DFT results

SrCoP2O7 in #14; r2SCAN+U shifted to the HSE06 gap; static refractive index n(0) 1.65; optical permittivity ε_opt 2.73; n(589 nm) 1.67; Δn (long-wavelength limit) 0.012; Δn(589 nm) 0.012; Abbe number Vd 69
Rb2TiI2Cl4 in I4/mmm; r2SCAN+rVV10 shifted to the HSE06 gap; static refractive index n(0) 2.03; optical permittivity ε_opt 4.14; n(589 nm) 2.26; Δn (long-wavelength limit) 0.148; Δn(589 nm) 0.237; threshold energy for direct absorption of 1 per micrometer 2.50 eV
TiP2O6F2 in #147; r2SCAN+rVV10 shifted to the HSE06 gap; static refractive index n(0) 1.71; optical permittivity ε_opt 2.93; n(589 nm) 1.75; Δn (long-wavelength limit) 0.092; Δn(589 nm) 0.104; Abbe number Vd 28
C18H28N2O9 in #5; r2SCAN+rVV10 shifted to the HSE06 gap; static refractive index n(0) 1.66; optical permittivity ε_opt 2.76; n(589 nm) 1.69; Δn (long-wavelength limit) 0.122; Δn(589 nm) 0.134; Abbe number Vd 33